compound  theory  log10 of the p-type carrier density in 1/cm³  log10 of the compensating charge concentration in cm⁻³  thermodynamic supersaturation [eV]
4H-SiC co-doped with Al (10^20.1 cm⁻³) and N (10^19 cm⁻³) and grown at 1600 °C with an anion share of 1  VASP (PBEsol with hybrid band edges)  17.03  18.58  0.368